Calculated properties

CuZr (space group Pm-3m), +0.8% uniaxial strain along [110] | EAM (force field) | energy relative to the unstrained structure 0.540 meV atom⁻¹ | uniaxial normal stress (compression negative) 1.279 GPa
ordered PbSe0.5Te0.5 (space group P-4m2) | GGA-PBE | volume 45 Å³ per atom
ZrSSe, freestanding sheet, -1.6% equibiaxial in-plane strain | GLLB-SC | calculated minimum direct energy gap 2.034 eV
WMoSSe3 (space group P3m1), (0001)-plane biaxial strain: -2% | PBE+D3(BJ) | volume 19 Å³ per atom
CoCuAl4 (space group P4/mmm) | GGA-PBEsol | density ρ 4.192 g/cm^3 | mean NN distance 2.444 Å | cell length a 4.131 Å | lattice constant c 5.348 Å | mean distance between the cobalt site and the 10 closest atoms 2.484 Å
SrCeO3 (space group P3m1), -4.5% biaxial strain in the (0001) plane | GGA-PBE | lowest zone-centre optic mode frequency (negative when imaginary) 107.0 1/cm | one-third of the trace of the high-frequency dielectric tensor 5.586 | n∞ (orientational average) 2.363
delafossite PdCoO2, (0001)-plane biaxial strain: +2% | DFT-LDA | energy relative to the unstrained structure 9.317 meV atom⁻¹ | average in-plane normal stress (+ tensile, − compressive) 7.685 GPa
ZrTiSn2S8 (space group C2/m), (001)-plane biaxial strain: -3.6% | r²SCAN | calculated electronic band gap 0.4 eV